Calculated properties

As3Ca3Mg6P2Sb [P31m, #157] / PBEsol / mean atomic volume: 23.1 A^3/atom
NiP2Si [P3m1, #156], (11-20) face, thickness t = 6.9 Å / HSE06 / E_vac − EF: 5.51 eV
Al8Ir2Rh [Immm, #71] / PBEsol / heat of formation: -0.62 eV per atom
As7GaIn7Sb [Cm, #8], In_As⁰ (site 5 of 5), 32-site supercell / r2SCAN / average nearest-neighbor outward relaxation at the defect site: 0.122 Å / maximum host-atom displacement: 0.260 Å
CrVMoO7 [P-1] / PBEsol+DMFT / maximum long-time d-shell magnetic moment in the paramagnetic phase: 2.870 Bohr magnetons / largest instantaneous d-shell moment m_inst: 3.035 Bohr magnetons
MgCd3Hg2Te6 [P3m1], Ag substituting for Cd (site 1 of 3), 1 in 9 / HSE06 (remark: doubtful) / calculated widest gap in the density of states around EF: 0.768 eV
Co4Rh [P-6m2, #187], Zn_Co (site 4 of 5), doped with 12.5% zinc / PBEsol+DMFT / maximum long-time d-shell magnetic moment in the paramagnetic phase: 0.907 Bohr magnetons / largest instantaneous d-shell moment m_inst: 1.684 Bohr magnetons
N5Zr4, (100) slab, thickness t ≈ 11 Å / SOGGA / E_vac − EF: 2.45 eV
Al2InNP2 [Imm2, #44], (100) face, thickness t = 5.6 Å / HSE06 / ionization energy: 5.90 eV
PuPt [Cmcm], (001) surface, 12.7 Å film / PBEsol / E_vac − EF: 3.41 eV
La2Ir4GaSi3 [P-4m2] / HSE06 / N(E) within ~0.4 eV of EF: 0.454 states/eV per atom
GaPd2SrZn [I-4m2, #119], V_Sr⁰, 25-site supercell / HSE06 / N(E) within ~0.4 eV of EF: 0.347 states/eV per atom
Hg2Zn2S3Te [P3m1], (11-20) surface, 4.0 Å film / r2SCAN / mean nearest-neighbor separation: 2.352 Å / slab thickness between the outermost nuclei: 3.300 Å / shortest interatomic distance d_min: 2.242 Å
Se4SnY5 [I4/m, #87], I_Se, substituted fraction x = 1/12 / r2SCAN+SOC (remark: doubtful: it includes the strain energy of another functional's geometry) / substitution energy E_sub: 2.40 eV
Al2N6NbW3 [R3, #146] / PBEsol / heat of formation: -0.64 eV per atom
Ti2CoPd [P4/mmm], Nb substituting for Ti, 1 in 16 / r2SCAN / substitution energy E_sub: 0.48 eV